Q: What does HSE06 hybrid DFT give for Mo substituting for Hf in ferroelectric orthorhombic hafnium(IV) oxide?
A: The ZPL energy for electron capture by the +1 charge state is 3.53 eV, the E_rel (e⁻ capture at q = +1) is 1.05 eV, the average vibrational quantum for electron capture by a centre of charge +1 is 81 meV, the HR factor S, lower limit (e⁻ capture, charge state +1) is 13.0, the classical ΔEb for nonradiative electron capture at charge +1 is 1.45 eV and the luminescence band maximum for radiative capture of an electron by the defect with charge +1 is 2.47 eV.

Task: estimate the HSE06 hybrid DFT result for Pb substituting for Al in alpha-aluminum(III) oxide (remark: a charge may not be stable; this method missed its lab check on levels).
Answer: zero-phonon line energy E_ZPL for capture of a hole by the defect with charge 0 4.13 eV, structural relaxation energy after a defect of charge 0 captures a hole 1.40 eV, average phonon energy ⟨ħω⟩ for hole trapping at a defect of charge 0 77 meV, lower bound on the HR factor for hole capture at charge 0 18.1, classical activation barrier to radiationless hole capture at a centre of charge 0 1.32 eV and Eem (radiative h⁺ capture, initial charge 0) 2.72 eV

Task: estimate the DD-RSH-CAM result for Ba substituting for Ga in zinc-blende gallium monoarsenide (space group F-43m, cubic) (remark: this method missed its lab check on levels).
Answer: ZPL energy for electron capture by the 0 charge state 0.89 eV, E_rel (e⁻ capture at q = 0) 0.36 eV, average vibrational quantum for electron capture by a centre of charge 0 19 meV, classical ΔEb for nonradiative electron capture at charge 0 0.19 eV, luminescence band maximum for radiative capture of an electron by the defect with charge 0 0.52 eV and spectral width of the emission at T = 300 K (e⁻ capture, initial q = 0) 0.33 eV

Task: estimate the r2SCAN with HSE06 band edges + a polaron self-interaction correction result for Mg on Si's site in Si2CN4 (space group Aea2).
Answer: ZPL energy for electron capture by the -1 charge state 3.43 eV, E_rel (e⁻ capture at q = -1) 0.75 eV, average vibrational quantum for electron capture by a centre of charge -1 92 meV, HR factor S, lower limit (e⁻ capture, charge state -1) 8.1, classical ΔEb for nonradiative electron capture at charge -1 2.40 eV and spectral width of the emission at T = 300 K (e⁻ capture, initial q = -1) 0.64 eV

Q: What does r2SCAN with HSE06 band edges + a polaron self-interaction correction give for a Cl interstitial defect in YAG (yttrium aluminium garnet) (remark: a lower state may be missing; a charge may not be stable; the guest may have taken a host atom's site)?
A: The ZPL energy for electron capture by the 0 charge state is 3.19 eV, the E_rel (e⁻ capture at q = 0) is 1.81 eV, the average vibrational quantum for electron capture by a centre of charge 0 is 73 meV, the HR factor S, lower limit (e⁻ capture, charge state 0) is 24.9, the classical ΔEb for nonradiative electron capture at charge 0 is 0.26 eV and the spectral width of the emission at T = 300 K (e⁻ capture, initial q = 0) is 0.91 eV.

Task: estimate the DD-RSH-CAM result for Ge on Mo's site in 3R-MoS2 (space group R3m).
Answer: ZPL energy for electron capture by the -1 charge state 0.73 eV, E_rel (e⁻ capture at q = -1) 0.03 eV, luminescence band maximum for radiative capture of an electron by the defect with charge -1 0.70 eV and spectral width of the emission at T = 300 K (e⁻ capture, initial q = -1) 0.10 eV

Task: estimate the DD-RSH-CAM result for Mo substituting for Al in GaAl3P4 (space group P-43m, cubic) (an ordered alloy).
Answer: zero-phonon line energy E_ZPL for capture of a hole by the defect with charge 0 1.37 eV, structural relaxation energy after a defect of charge 0 captures a hole 0.23 eV, average phonon energy ⟨ħω⟩ for hole trapping at a defect of charge 0 39 meV, lower bound on the HR factor for hole capture at charge 0 5.9, classical activation barrier to radiationless hole capture at a centre of charge 0 1.41 eV and Eem (radiative h⁺ capture, initial charge 0) 1.14 eV

Q: What does HSE06 hybrid DFT give for Cr on Ge's site in GeSi3 (space group P-4m2) (an ordered alloy) (remark: this method missed its lab check on levels)?
A: The zero-phonon line energy E_ZPL for capture of a hole by the defect with charge -1 is 0.69 eV, the structural relaxation energy after a defect of charge -1 captures a hole is 0.14 eV, the average phonon energy ⟨ħω⟩ for hole trapping at a defect of charge -1 is 28 meV, the lower bound on the HR factor for hole capture at charge -1 is 5.1, the classical activation barrier to radiationless hole capture at a centre of charge -1 is 0.52 eV and the Eem (radiative h⁺ capture, initial charge -1) is 0.55 eV.

Q: What does r2SCAN with HSE06 band edges give for In substituting for Ba in rhombohedral barium metatitanate (remark: a charge may not be stable; this method missed its lab check on levels)?
A: The zero-phonon line energy E_ZPL for capture of a hole by the defect with charge 0 is 2.61 eV, the structural relaxation energy after a defect of charge 0 captures a hole is 0.94 eV, the average phonon energy ⟨ħω⟩ for hole trapping at a defect of charge 0 is 41 meV, the lower bound on the HR factor for hole capture at charge 0 is 23.1, the classical activation barrier to radiationless hole capture at a centre of charge 0 is 0.74 eV and the photoluminescence linewidth at 300 K for recombination of a valence-band hole with the defect in charge state 0 is 0.57 eV.

Q: What does r2SCAN with HSE06 band edges + a polaron self-interaction correction give for a Na interstitial defect in low quartz (silicon(IV) oxide) (remark: a lower state may be missing)?
A: The zero-phonon line energy E_ZPL for capture of a hole by the defect with charge 0 is 6.57 eV, the structural relaxation energy after a defect of charge 0 captures a hole is 3.11 eV, the average phonon energy ⟨ħω⟩ for hole trapping at a defect of charge 0 is 66 meV, the lower bound on the HR factor for hole capture at charge 0 is 47.3, the classical activation barrier to radiationless hole capture at a centre of charge 0 is 0.96 eV and the photoluminescence linewidth at 300 K for recombination of a valence-band hole with the defect in charge state 0 is 1.15 eV.

Q: What does HSE06 hybrid DFT give for Ru on Al's site in wurtzite AlN (space group P63mc)?
A: The ZPL energy for electron capture by the +1 charge state is 2.83 eV, the E_rel (e⁻ capture at q = +1) is 0.77 eV, the average vibrational quantum for electron capture by a centre of charge +1 is 91 meV, the HR factor S, lower limit (e⁻ capture, charge state +1) is 8.5, the classical ΔEb for nonradiative electron capture at charge +1 is 1.38 eV and the luminescence band maximum for radiative capture of an electron by the defect with charge +1 is 2.06 eV.

Q: What does r2SCAN with HSE06 band edges give for W substituting for Al in GaAl7N8 (space group Cm, monoclinic) (an ordered alloy, on the 4b site with 4 N neighbours at a mean 1.89 Å)?
A: The ZPL energy for electron capture by the +2 charge state is 2.93 eV, the E_rel (e⁻ capture at q = +2) is 0.68 eV, the average vibrational quantum for electron capture by a centre of charge +2 is 93 meV, the HR factor S, lower limit (e⁻ capture, charge state +2) is 7.4, the classical ΔEb for nonradiative electron capture at charge +2 is 1.84 eV and the spectral width of the emission at T = 300 K (e⁻ capture, initial q = +2) is 0.61 eV.

Q: What does r2SCAN with HSE06 band edges + a polaron self-interaction correction give for B substituting for Si in zircon-type hafnium(IV) silicate (remark: a charge may not be stable; this method missed its lab check on levels)?
A: The ZPL energy for electron capture by the 0 charge state is 5.69 eV, the E_rel (e⁻ capture at q = 0) is 1.26 eV, the average vibrational quantum for electron capture by a centre of charge 0 is 73 meV, the HR factor S, lower limit (e⁻ capture, charge state 0) is 17.4, the classical ΔEb for nonradiative electron capture at charge 0 is 3.87 eV and the spectral width of the emission at T = 300 K (e⁻ capture, initial q = 0) is 0.76 eV.

Task: estimate the HSE06 hybrid DFT result for Pt substituting for Ge in zinc-blende GeSi.
Answer: zero-phonon line energy E_ZPL for capture of a hole by the defect with charge -1 0.65 eV

Q: What does HSE06 hybrid DFT give for Ta substituting for Zr in hafnium zirconate (space group P-1, triclinic) (an ordered alloy) (remark: this method missed its lab check on levels)?
A: The zero-phonon line energy E_ZPL for capture of a hole by the defect with charge 0 is 4.61 eV, the structural relaxation energy after a defect of charge 0 captures a hole is 0.88 eV, the average phonon energy ⟨ħω⟩ for hole trapping at a defect of charge 0 is 80 meV, the lower bound on the HR factor for hole capture at charge 0 is 11.0, the classical activation barrier to radiationless hole capture at a centre of charge 0 is 3.95 eV and the Eem (radiative h⁺ capture, initial charge 0) is 3.73 eV.

Q: What does DD-RSH-CAM give for interstitial B in Si2ON2 (space group Cmc21) (remark: a lower state may be missing; this method missed its lab check on levels)?
A: The zero-phonon line energy E_ZPL for capture of a hole by the defect with charge -1 is 4.28 eV, the structural relaxation energy after a defect of charge -1 captures a hole is 0.92 eV, the average phonon energy ⟨ħω⟩ for hole trapping at a defect of charge -1 is 107 meV, the classical activation barrier to radiationless hole capture at a centre of charge -1 is 3.08 eV, the Eem (radiative h⁺ capture, initial charge -1) is 3.37 eV and the photoluminescence linewidth at 300 K for recombination of a valence-band hole with the defect in charge state -1 is 0.75 eV.